Relaxed structures from a DFT study of the aqueous cleavage of the Si-N bond of Si(NHSiH3)2F-NHSiH3 (a cluster model of silicon nitride) by HCl; 3 further explicit waters, its parts already together

They can include metastable forms and fragments. Learned potentials proposed many of the starting structures.

The reactants' complex (1 Cl, 1 F, 19 H, 3 N, 3 O and 4 Si atoms, singlet), relaxed in B3LYP-D4 in a continuum of water:
31
pbc="F F F"
F -2.414 0.123 -0.516
Si -0.86 -0.184 -0.785
N -0.691 -1.507 -1.813
Si -1.805 -2.693 -2.426
N -0.056 1.217 -1.251
Si -0.367 2.9 -0.954
N -0.304 -0.685 0.868
Si -0.851 -2.29 1.528
Cl 2.477 -0.603 -2.387
O 2.255 2.031 1.851
O -0.362 1.462 2.644
O 2.441 -0.542 0.735
H 0.271 -1.561 -2.187
H -1.42 -4.059 -1.99
H -3.148 -2.37 -1.897
H -1.825 -2.67 -3.91
H 0.808 0.998 -1.772
H 0.822 3.549 -0.346
H -1.516 2.991 -0.025
H -0.688 3.62 -2.211
H 0.764 -0.695 0.833
H -2.225 -2.518 1.039
H -0.798 -2.18 2.998
H 0.089 -3.298 1.006
H -0.95 2.2 2.424
H -0.488 0.097 1.555
H 2.307 2.767 1.219
H 0.544 1.773 2.413
H 2.584 -0.51 -0.242
H 2.894 2.254 2.546
H 2.513 0.385 1.051

An intermediate (1 Cl, 1 F, 19 H, 3 N, 3 O and 4 Si atoms, singlet), relaxed in B3LYP-D4 in a continuum of water:
31
pbc="F F F"
F -1.222 -1.554 -0.686
Si -0.328 -0.205 -0.168
N -2.035 0.705 0.189
Si -1.963 2.218 1.174
N -0.162 0.389 -1.829
Si -0.964 -0.175 -3.241
N 1.285 -1.321 -0.204
Si 2.447 -0.995 -1.548
Cl 3.238 0.234 1.939
O -0.66 -0.994 1.601
O 0.478 1.075 0.601
O 0.795 -0.449 3.679
H -2.477 0.909 -0.715
H -1.237 3.253 0.419
H -3.377 2.643 1.336
H -1.4 1.92 2.501
H 0.273 1.305 -1.916
H -2.452 -0.108 -3.145
H -0.626 -1.582 -3.578
H -0.552 0.684 -4.384
H 1.81 -1.201 0.678
H 1.891 -1.53 -2.804
H 2.753 0.442 -1.604
H 3.674 -1.755 -1.204
H 1.326 0.906 1.058
H 0.478 0.346 4.135
H -0.872 -1.94 1.626
H 1.003 -2.309 -0.223
H -0.103 -0.765 2.418
H -2.672 0.037 0.639
H 1.65 -0.182 3.254

An intermediate (1 Cl, 1 F, 19 H, 3 N, 3 O and 4 Si atoms, singlet), relaxed in B3LYP-D4 in a continuum of water:
31
pbc="F F F"
F -1.195 -0.567 0.715
Si 0.177 0.127 -0.017
N 0.104 1.547 1.364
Si -1.405 1.703 2.337
N 0.323 -1.528 -1.078
Si -0.457 -1.51 -2.703
N -0.791 1.023 -1.196
Si -0.28 2.343 -2.171
Cl 3.579 -1.756 -0.189
O 1.653 0.74 -0.597
O 1.154 -0.853 1.343
O -0.108 -2.788 2.611
H 0.301 2.431 0.88
H -1.28 2.95 3.127
H -2.55 1.807 1.415
H -1.49 0.543 3.242
H -0.077 -2.298 -0.527
H -0.205 -2.856 -3.276
H -1.909 -1.32 -2.54
H 0.193 -0.496 -3.548
H -1.8 0.949 -1.082
H -1.485 2.903 -2.842
H 0.344 3.449 -1.386
H 0.694 1.968 -3.227
H 0.664 -1.584 1.829
H 2.429 0.149 -0.557
H -1.049 -2.571 2.71
H 2.022 -1.228 1.018
H 0.213 -2.918 3.518
H 0.907 1.415 1.99
H 1.324 -1.775 -1.164
